First-principles data

reaction HCOOH* → HCO* + OH* on Rh(111) precovered with 2.5 Me-amd per nm², 1.57 nm² cell, Me-amd: N,N'-dimethylacetamidinate
functional: r²SCAN+rVV10//rev-vdW-DF2
remark: the same calculation in rev-vdW-DF2 missed its lab check on clean surfaces' barriers; the barrier may be too high, as the path starts above the reactants' lowest state; the slab's lower magnetic state isn't used
intrinsic activation energy of the surface step, from the adsorbed reactant: 0.35 eV
Ea,rev (from separately adsorbed products): 0.66 eV